{"formula": "Ag (001)", "case": "film thickness 10.1 Å", "experiment": "work function 4.64 eV (fcc, single crystal, (001) face)", "xc": "GGA-PBEsol", "electron work function [eV]": 4.3}
{"formula": "In4N3P", "sg": "Pmm2", "xc": "r²SCAN", "cell length a [Å]": 3.691, "b [Å]": 7.449, "unit-cell parameter c [Å]": 5.167}
{"formula": "YLaGeI2", "sg": "R3m", "case": "two-dimensional structure, 1L", "xc": "LDA (VWN)", "theoretical band gap E_g [eV]": 0.2}
{"formula": "PtBaSb (11-20)", "sg": "P-6m2", "case": "film thickness 6.9 Å", "xc": "GGA-PBE", "electron work function [eV]": 3.4}